| Compound | Space group | Theory | Result |
|---|---|---|---|
| Pb2ThTiO6 | P4mm | r²SCANh | calculated E_g 3.0 eV |
| BaAc2S4 | I-42d | r2SCAN meta-GGA | magnetic moment 0.0 Bohr magnetons per atom |